First-principles data

hybrid DFT (HSE06) predicts that CsKNbVN4 in Pmm2 (superlattice, 2/2 stacking) has an avg. distance from Nb to its 4 NNs of 1.907 angstrom.